Simulation summary

An O atom (bonded to 1 In, 1 Ga and 2 Zn; 3.32 Å from the defect) at interstitial H (charge +1; as a hydroxyl; nearest metals Ga at 2.5 Å, Ga at 2.5 Å, Zn at 2.9 Å, In at 3.0 Å and In at 3.9 Å) in amorphous In-Ga-Zn oxide (In:Ga:Zn = 1:2:1) was studied in DFT-r2SCAN (remark: not checked against measurements; a learned potential made the glass; without the cell's charged background, about 0.2 eV higher per unit of positive charge; with the core hole its sign may differ), where its initial-state chemical shift of the O 1s binding energy from its mean in the defect-free film equals 0.47 eV and its initial-state oxygen 1s core-electron binding energy minus that of the same atom without the defect equals 0.36 eV.

Within DFT-r2SCAN, an O atom (bonded to 2 In and 1 Ga; 3.44 Å from the defect) at an O vacancy (charge 0; the missing O was bonded to 1 In and 2 Ga; nearest metals Ga at 1.5 Å, In at 1.9 Å, Ga at 2.4 Å, In at 3.2 Å and Ga at 3.6 Å) in amorphous In-Ga mixed oxide with a molar In-to-Ga ratio of 1:2 (remark: not checked against measurements; a learned potential made the glass; with the core hole its sign may differ) is found to have an initial-state chemical shift of the O 1s binding energy from its mean in the defect-free film of -0.19 eV and an initial-state oxygen 1s core-electron binding energy minus that of the same atom without the defect of -0.09 eV.